Calculated properties

* Ga3InP4 (#8): MACE-MPA-0 (machine-learned potential) Debye temperature from elastic constants 359.1 K
* niobium oxyphosphate (NbPO5) (#129), under +2.25% shear between [001] and [100]: HSE06@PBE calculated minimum direct energy gap 5.630 eV
* Mo4S7Se (#156): LDA calculated bandgap energy 0.54 eV
* Sn3VKO8 (#8): PBE+U maximum local spin moment 1.890 Bohr magnetons